Calculated properties

crystal  symmetry  system  functional  result
MgAl₂O₄ spinel  -  -1% axial strain in the [110] direction  LDA  strain energy Es 0.885 meV atom⁻¹; axial stress under uniaxial loading (tensile positive) -2.845 GPa
BaRh2Mg3  P6/mmm  -  HSE06  elastic modulus C33 104.2 GPa; elastic modulus C44 37.45 GPa; VRH Poisson's ratio 0.317; longitudinal wave speed cL in a polycrystal 4.249 km/s; polycrystalline transverse sound velocity 2.198 km/s; Debye temperature (elastic) 261.5 K